Calculated properties

DFT (r2SCAN) gives ThTiO4 (P2/c) a mean atomic volume of 12.7 Å³ per atom.
DFT (r2SCAN) predicts that Ce<sub>3</sub>Mn<sub>2</sub>N<sub>6</sub> (I4/mmm) has an E<sub>form</sub> of -1.32 eV per atom.
r2SCAN+rVV10 predicts that BaNi<sub>2</sub>F<sub>6</sub> (P-31m) has a ρ<sub>calc</sub> of 4.56 g/cc, a ΔE vs. competing phases of 46 meV per atom and an energy of cohesion of 4.84 eV per atom.
r2SCAN+U gives He<sub>2</sub>CoFeF<sub>6</sub> (P2/m) a mean atomic volume of 11.3 Å³ per atom.